Ru(0001), with a quarter layer of O in hcp hollows (2×2), surface O atom (bonded to Ru, and to Si of the adsorbate; 0.8 Å above the adsorbate-free surface's top heavy atom) beside reacted SiH3(NEt2) (split into C4H11NSi (on O and Ru) and 2 × H (on Ru)), coverage 0.99 per nm² by r2SCAN+rVV10 (remark: other products may be lower) => interatomic distance between bonded O and Ru atoms 2.02 Å, oxygen–silicon bond distance to the adsorbate 1.63 Å